* single Sb adatom at a square-microfacet (A-type) step on the Zn(0001) surface: transition-state theory on r2SCAN+rVV10 (remark: this method missed its lab check on barriers; only a scale, as the barrier is under 3 kT) rate per path of descending the step by a hop (100 °C) 1.4e+11 s⁻¹, rate per path of descending the step by a hop (250 °C) 3.1e+11 s⁻¹, rate per path of descending the step by a hop (400 °C) 4.8e+11 s⁻¹
* lone Ta adatom at a step of Ni(100) whose edge runs along a close-packed row: transition-state theory on r2SCAN+rVV10 with RPBE's prefactor (remark: this method missed its lab check on barriers; the adatom is metastable, as it's lower once it enters or rearranges the surface) rate per path of descending the step by a hop (25 °C) 6e-22 s⁻¹, rate per path of descending the step by a hop (100 °C) 3.5e-15 s⁻¹, rate per path of descending the step by a hop (250 °C) 1.8e-07 s⁻¹, rate per path of descending the step by a hop (400 °C) 0.0034 s⁻¹
* lone Fe adatom at a step of Cu(100) whose edge runs along a close-packed row: transition-state theory on r2SCAN+rVV10 (remark: this method missed its lab check on barriers) rate per path of descending the step by a hop (25 °C) 0.00045 s⁻¹, rate per path of descending the step by a hop (100 °C) 0.75 s⁻¹, rate per path of descending the step by a hop (250 °C) 3500 s⁻¹, rate per path of descending the step by a hop (400 °C) 380000 s⁻¹
* a single Ti adatom at a B step (with a triangular microfacet) of Ru(0001): transition-state theory on r2SCAN+rVV10 with PBEsol's prefactor (remark: this method missed its lab check on barriers; the program warned about an electronic state; the slab's magnetism may be an artefact) rate per path of descending the step by a hop (25 °C) 0.011 s⁻¹, rate per path of descending the step by a hop (100 °C) 8.6 s⁻¹, rate per path of descending the step by a hop (250 °C) 18000 s⁻¹, rate per path of descending the step by a hop (400 °C) 1.3e+06 s⁻¹